Calculated properties

Task: estimate the r²SCAN result for tetragonal lanthanum magnesium germanide LaMg4Ge2 [P4_2/mnm].
Answer: CIELAB lightness L* 80, a* (CIELAB colour) 1, CIE 1976 b* coordinate 3 and CIE 1976 a,b chroma 3

Task: estimate the r2SCAN+rVV10 shifted to the HSE06 gap result for monoclinic C16H15NO5 [P2_1].
Answer: photon energy hν at the 1 per micron onset of direct absorption 4.22 eV, computed absorption threshold measured from the band-gap energy 0.03 eV, photon energy hν at the 10 per micron onset of direct absorption 4.26 eV, linear absorption coefficient (direct transitions, 589 nm) 0.00 per μm and ideal solar cell efficiency η (thickness L = 0.5 μm, direct absorption) 0.0 %

Task: estimate the r²SCAN result for Sc3Pd4In [P4/mmm].
Answer: formation energy -0.88 eV/atom

Q: What does r2SCAN+rVV10 give for BaAu2SnSb [I-4m2]?
A: The volume is 26.4 Å3/atom.